DFT results

formula  symmetry  functional  result
Li5AlS4  P21/m  r²SCAN  rms vibrational amplitude of Li in the a direction at 298 K 0.161 Å; b-axis RMS displacement of Li at 298 K 0.166 Å; 298 K rms displacement ⟨u_c²⟩^(1/2) of lithium atoms 0.162 Å; rms vibrational amplitude of Al in the a direction at 298 K 0.096 Å; b-axis RMS displacement of Al at 298 K 0.104 Å; 298 K rms displacement ⟨u_c²⟩^(1/2) of aluminum atoms 0.107 Å
MnCrF4  P21/c  r2SCAN+U  rms vibrational amplitude of F in the a direction at 298 K 0.124 Å; b-axis RMS displacement of F at 298 K 0.136 Å; 298 K rms displacement ⟨u_c²⟩^(1/2) of fluorine atoms 0.133 Å
high-temperature BaSiO3  -  r²SCAN  rms vibrational amplitude of O in the a direction at 298 K 0.101 Å; b-axis RMS displacement of O at 298 K 0.122 Å; 298 K rms displacement ⟨u_c²⟩^(1/2) of oxygen atoms 0.134 Å
Zr5C4N  R-3m  r²SCAN  298 K rms displacement ⟨u_c²⟩^(1/2) of zirconium atoms 0.049 Å; √⟨u_⊥c²⟩ of Zr at 298 K 0.050 Å; 298 K rms displacement ⟨u_c²⟩^(1/2) of carbon atoms 0.060 Å; √⟨u_⊥c²⟩ of C at 298 K 0.059 Å; 298 K rms displacement ⟨u_c²⟩^(1/2) of nitrogen atoms 0.062 Å; √⟨u_⊥c²⟩ of N at 298 K 0.065 Å
SrP  P-62m  r2SCAN+rVV10  298 K rms displacement ⟨u_c²⟩^(1/2) of strontium atoms 0.093 Å; √⟨u_⊥c²⟩ of Sr at 298 K 0.093 Å; 298 K rms displacement ⟨u_c²⟩^(1/2) of phosphorus atoms 0.090 Å; √⟨u_⊥c²⟩ of P at 298 K 0.098 Å
Sr2AlGeP  P21/m  r2SCAN+rVV10  rms vibrational amplitude of Ge in the a direction at 298 K 0.112 Å; b-axis RMS displacement of Ge at 298 K 0.091 Å; 298 K rms displacement ⟨u_c²⟩^(1/2) of germanium atoms 0.130 Å; rms vibrational amplitude of P in the a direction at 298 K 0.098 Å; b-axis RMS displacement of P at 298 K 0.101 Å; 298 K rms displacement ⟨u_c²⟩^(1/2) of phosphorus atoms 0.107 Å
mullite-type Al5O6(BO3)  -  r²SCAN  rms vibrational amplitude of O in the a direction at 298 K 0.067 Å; b-axis RMS displacement of O at 298 K 0.078 Å; 298 K rms displacement ⟨u_c²⟩^(1/2) of oxygen atoms 0.076 Å
PbFCl-type SmOCl  -  r²SCAN  298 K rms displacement ⟨u_c²⟩^(1/2) of samarium atoms 0.078 Å; √⟨u_⊥c²⟩ of Sm at 298 K 0.069 Å; 298 K rms displacement ⟨u_c²⟩^(1/2) of oxygen atoms 0.091 Å; √⟨u_⊥c²⟩ of O at 298 K 0.072 Å; 298 K rms displacement ⟨u_c²⟩^(1/2) of chlorine atoms 0.096 Å; √⟨u_⊥c²⟩ of Cl at 298 K 0.112 Å
SrMnTeO6  P312  r2SCAN+U  298 K rms displacement ⟨u_c²⟩^(1/2) of strontium atoms 0.075 Å; √⟨u_⊥c²⟩ of Sr at 298 K 0.091 Å; 298 K rms displacement ⟨u_c²⟩^(1/2) of manganese atoms 0.078 Å; √⟨u_⊥c²⟩ of Mn at 298 K 0.060 Å; 298 K rms displacement ⟨u_c²⟩^(1/2) of tellurium atoms 0.073 Å; √⟨u_⊥c²⟩ of Te at 298 K 0.058 Å
MnTiO4  P21/c  r2SCAN+U  rms vibrational amplitude of Mn in the a direction at 298 K 0.052 Å; b-axis RMS displacement of Mn at 298 K 0.054 Å; 298 K rms displacement ⟨u_c²⟩^(1/2) of manganese atoms 0.053 Å; rms vibrational amplitude of Ti in the a direction at 298 K 0.067 Å; b-axis RMS displacement of Ti at 298 K 0.069 Å; 298 K rms displacement ⟨u_c²⟩^(1/2) of titanium atoms 0.066 Å
K3GdAs2S8  C2/c  r2SCAN+rVV10  rms vibrational amplitude of As in the a direction at 298 K 0.126 Å; b-axis RMS displacement of As at 298 K 0.126 Å; 298 K rms displacement ⟨u_c²⟩^(1/2) of arsenic atoms 0.134 Å; rms vibrational amplitude of S in the a direction at 298 K 0.147 Å; b-axis RMS displacement of S at 298 K 0.155 Å; 298 K rms displacement ⟨u_c²⟩^(1/2) of sulfur atoms 0.146 Å
K2MnF5·H2O  P21/m  r2SCAN+U  rms vibrational amplitude of O in the a direction at 298 K 0.187 Å; b-axis RMS displacement of O at 298 K 0.154 Å; 298 K rms displacement ⟨u_c²⟩^(1/2) of oxygen atoms 0.201 Å; rms vibrational amplitude of H in the a direction at 298 K 0.206 Å; b-axis RMS displacement of H at 298 K 0.181 Å; 298 K rms displacement ⟨u_c²⟩^(1/2) of hydrogen atoms 0.215 Å
Cs2CrO4  Pnma  r²SCAN  rms vibrational amplitude of O in the a direction at 298 K 0.165 Å; b-axis RMS displacement of O at 298 K 0.169 Å; 298 K rms displacement ⟨u_c²⟩^(1/2) of oxygen atoms 0.169 Å
K3Co2F7  C2  r2SCAN+U  rms vibrational amplitude of F in the a direction at 298 K 0.122 Å; b-axis RMS displacement of F at 298 K 0.129 Å; 298 K rms displacement ⟨u_c²⟩^(1/2) of fluorine atoms 0.129 Å
Ba2GaSnAs  P21/m  r2SCAN+rVV10  rms vibrational amplitude of Ba in the a direction at 298 K 0.136 Å; b-axis RMS displacement of Ba at 298 K 0.113 Å; 298 K rms displacement ⟨u_c²⟩^(1/2) of barium atoms 0.115 Å; rms vibrational amplitude of Ga in the a direction at 298 K 0.117 Å; b-axis RMS displacement of Ga at 298 K 0.111 Å; 298 K rms displacement ⟨u_c²⟩^(1/2) of gallium atoms 0.131 Å
Fe3Al2Si4  Cmcm  r²SCAN  rms vibrational amplitude of Fe in the a direction at 298 K 0.058 Å; b-axis RMS displacement of Fe at 298 K 0.054 Å; 298 K rms displacement ⟨u_c²⟩^(1/2) of iron atoms 0.052 Å; rms vibrational amplitude of Al in the a direction at 298 K 0.070 Å; b-axis RMS displacement of Al at 298 K 0.067 Å; 298 K rms displacement ⟨u_c²⟩^(1/2) of aluminum atoms 0.069 Å